Computed values

According to DFT-HSE06, interstitial He in β-Ga2O3 (space group C2/m) (in the lowest form on its migration path) (remark: not checked against measurements) has a lowest eigenvalue of the elastic dipole tensor in charge state 0 (positive for lattice expansion) of 2.3 eV, an intermediate eigenvalue of the elastic dipole tensor in charge state 0 (positive for lattice expansion) of 5.8 eV and a largest principal value of the elastic dipole tensor in charge state 0 (positive for lattice expansion) of 7.4 eV.
According to DFT-HSE06, N on O's site next to interstitial H in monoclinic ZrO2 (space group P21/c) (in its lowest form at each charge) (remark: the pair may not be bound; not checked against measurements) has a minimum principal component of the elastic dipole tensor, charge state -2, Fermi level at the valence band maximum (positive for expansion) of -2.5 eV, an elastic dipole tensor, middle principal component, q = -2, EF at VBM, positive if the defect expands the lattice of 5.3 eV and a largest elastic dipole eigenvalue at charge -2, Fermi energy at the valence-band maximum (positive if the lattice expands) of 13.6 eV.
At the DFT-HSE06 level, the point defect Ga_i in α-quartz silicon(IV) oxide (space group P3_221, No. 154) (lowest-energy state along the hop path) (remark: a rival form or path lies close; not checked against measurements) shows a minimum principal component of the elastic dipole tensor, charge state +3, Fermi level at the valence band maximum (positive for expansion) of -3.2 eV, an elastic dipole tensor, middle principal component, q = +3, EF at VBM, positive if the defect expands the lattice of -1.0 eV and a largest elastic dipole eigenvalue at charge +3, Fermi energy at the valence-band maximum (positive if the lattice expands) of 0.7 eV.
At the DFT-PBEsol level, the (V_N–C_N) defect complex in aluminium nitride (lowest-energy state along the hop path) (remark: a rival form or path lies close; not checked against measurements) shows a lowest eigenvalue of the elastic dipole tensor in charge state 0 (positive for lattice expansion) of 0.8 eV, an intermediate eigenvalue of the elastic dipole tensor in charge state 0 (positive for lattice expansion) of 3.6 eV and a largest principal value of the elastic dipole tensor in charge state 0 (positive for lattice expansion) of 5.0 eV.
At the DFT-r2SCAN level, interstitial O next to interstitial O in α-Al2O3 (space group R-3c) (in its lowest form at each charge) (remark: the supercell may bias an open shell's anisotropy; not checked against measurements) shows a minimum principal component of the elastic dipole tensor, charge state +2, Fermi level at the valence band maximum (positive for expansion) of 27.0 eV, an elastic dipole tensor, middle principal component, q = +2, EF at VBM, positive if the defect expands the lattice of 34.4 eV and a largest elastic dipole eigenvalue at charge +2, Fermi energy at the valence-band maximum (positive if the lattice expands) of 48.1 eV.
According to DFT-PBEsol, the point defect In_i in β-trisilicon tetranitride (lowest-energy state along the hop path) (remark: not checked against measurements) has a minimum principal component of the elastic dipole tensor, charge state +1, Fermi level at the valence band maximum (positive for expansion) of -0.3 eV, an elastic dipole tensor, middle principal component, q = +1, EF at VBM, positive if the defect expands the lattice of 15.3 eV and a largest elastic dipole eigenvalue at charge +1, Fermi energy at the valence-band maximum (positive if the lattice expands) of 15.3 eV.
At the DFT-r2SCAN level, the (Na_i–Zn_Si) defect complex in elemental silicon (charge-state-specific ground-state geometry) shows a lowest eigenvalue of the elastic dipole tensor in charge state 0 (positive for lattice expansion) of 5.2 eV, an intermediate eigenvalue of the elastic dipole tensor in charge state 0 (positive for lattice expansion) of 11.8 eV and a largest principal value of the elastic dipole tensor in charge state 0 (positive for lattice expansion) of 12.4 eV.
According to RPBE, interstitial F in rock-salt TiC (space group Fm-3m) (in the lowest form on its migration path) (remark: a rival form or path lies close; not checked against measurements) has an algebraically smallest eigenvalue of Pij, the elastic dipole tensor (positive if the crystal expands) of 11.8 eV, a median of the three elastic dipole tensor eigenvalues (positive when the crystal tends to expand) of 11.8 eV and a maximum eigenvalue of the elastic dipole tensor Pij (positive = expansive) of 28.6 eV.
According to DFT-r2SCAN, the point defect Mn_Zn in zinc monoxide (charge-state-specific ground-state geometry) (remark: not checked against measurements) has a minimum principal component of the elastic dipole tensor, charge state +1, Fermi level at the valence band maximum (positive for expansion) of -0.7 eV, an elastic dipole tensor, middle principal component, q = +1, EF at VBM, positive if the defect expands the lattice of 2.6 eV and a largest elastic dipole eigenvalue at charge +1, Fermi energy at the valence-band maximum (positive if the lattice expands) of 4.7 eV.
According to DFT-HSE06, interstitial B in zinc-blende GaAs (space group F-43m) (in the lowest form on its migration path) (remark: a rival form or path lies close; the same calculation in r2SCAN missed its lab check) has a minimum principal component of the elastic dipole tensor, charge state +1, Fermi level at the valence band maximum (positive for expansion) of 0.7 eV, an elastic dipole tensor, middle principal component, q = +1, EF at VBM, positive if the defect expands the lattice of 7.9 eV and a largest elastic dipole eigenvalue at charge +1, Fermi energy at the valence-band maximum (positive if the lattice expands) of 16.6 eV.
According to DFT-HSE06, the (F_N–B_Ga) defect complex in gallium mononitride (charge-state-specific ground-state geometry) (remark: not checked against measurements) has a lowest eigenvalue of the elastic dipole tensor in charge state 0 (positive for lattice expansion) of -19.7 eV, an intermediate eigenvalue of the elastic dipole tensor in charge state 0 (positive for lattice expansion) of -19.7 eV and a largest principal value of the elastic dipole tensor in charge state 0 (positive for lattice expansion) of 12.7 eV.
At the DD-r2SCAN level, Mg on Hf's site next to N on O's site in monoclinic HfO2 (space group P21/c) (in its lowest form at each charge) (remark: the supercell may bias an open shell's anisotropy; not checked against measurements) shows a minimum principal component of the elastic dipole tensor, charge state +2, Fermi level at the valence band maximum (positive for expansion) of 1.4 eV, an elastic dipole tensor, middle principal component, q = +2, EF at VBM, positive if the defect expands the lattice of 8.5 eV and a largest elastic dipole eigenvalue at charge +2, Fermi energy at the valence-band maximum (positive if the lattice expands) of 10.6 eV.
At the DFT-HSE06 level, interstitial Zr in 4H-SiC (space group P63mc) (in the lowest form on its migration path) (remark: the supercell may bias an open shell's anisotropy; not checked against measurements) shows a lowest eigenvalue of the elastic dipole tensor in charge state 0 (positive for lattice expansion) of 25.9 eV, an intermediate eigenvalue of the elastic dipole tensor in charge state 0 (positive for lattice expansion) of 29.1 eV and a largest principal value of the elastic dipole tensor in charge state 0 (positive for lattice expansion) of 42.3 eV.
According to DD-r2SCAN, Si on C's site next to interstitial H in C (space group Fd-3m) (in its lowest form at each charge) has a minimum principal component of the elastic dipole tensor, charge state +1, Fermi level at the valence band maximum (positive for expansion) of 30.9 eV, an elastic dipole tensor, middle principal component, q = +1, EF at VBM, positive if the defect expands the lattice of 31.5 eV and a largest elastic dipole eigenvalue at charge +1, Fermi energy at the valence-band maximum (positive if the lattice expands) of 51.5 eV.
At the DFT-r2SCAN level, the point defect C_i in germanium (charge-state-specific ground-state geometry) (remark: the spin is unsure) shows a lowest eigenvalue of the elastic dipole tensor in charge state 0 (positive for lattice expansion) of -2.3 eV, an intermediate eigenvalue of the elastic dipole tensor in charge state 0 (positive for lattice expansion) of 5.6 eV and a largest principal value of the elastic dipole tensor in charge state 0 (positive for lattice expansion) of 15.1 eV.
According to DFT-r2SCAN, S on Mo's site in alpha-MoSi2 (space group I4/mmm) (remark: not checked against measurements) has an algebraically smallest eigenvalue of Pij, the elastic dipole tensor (positive if the crystal expands) of 8.5 eV, a median of the three elastic dipole tensor eigenvalues (positive when the crystal tends to expand) of 8.5 eV and a maximum eigenvalue of the elastic dipole tensor Pij (positive = expansive) of 13.7 eV.